formula, space group, system, theory, remark, result
monoclinic strontium gallate, "P21/c, monoclinic", -, HSE, -, calculated Eg (direct) 4.92 eV; volumetric mass density 4.77 g/cc; signed distance to the hull of all other phases (positive above) -12 meV/atom
CdGaAlSiAs4, P-421m, -, r2SCANh, without LO-TO splitting, top zone-centre optical mode 412 cm-1
Cs4Te2Se3S, P1, -, r2SCAN+rVV10, -, E_form -1.04 eV per atom
CsSbTe4, C2/c, -, r2SCAN+rVV10, -, net magnetic moment μ 0.00 Bohr magnetons per atom
Hf3AlN, Cmcm, -, r²SCAN, -, E_form -1.05 eV per atom
monoclinic chromium tantalate, "C2/m, monoclinic", temperature: 300, "Boltzmann equation in PET-OMat, on a structure that the potential relaxed and DFT didn't", -, "orientationally averaged κph at room temperature from the BTE with MLIP force constants 20.00 W/m·K; BTE-calculated κ_latt in the direction of easiest heat flow at room temperature (ML interatomic potential) 28.22 W/m·K; smallest principal value of the MLIP-based BTE lattice thermal conductivity tensor at room temperature 15.45 W/m·K; κph anisotropy ratio (max/min, 300 K, MLFF + BTE) 1.83; average isotopically pure lattice thermal conductivity at room temperature (BTE, machine-learning potential) 20.04 W/m·K; phonon ⟨Γ/ω⟩ at room temperature (MLIP, BTE) 1.00 %"
hexagonal Ni2AsSe, "P-6m2, hexagonal", -, r²SCAN, -, net magnetic moment μ 0.00 Bohr magnetons per atom
orthorhombic Ti4GaN2, "Cmcm, orthorhombic", -, r2SCAN with the coupling to phonons, -, electronic heat capacity coefficient γel (r2SCAN functional) 9.75 mJ/(mol K²)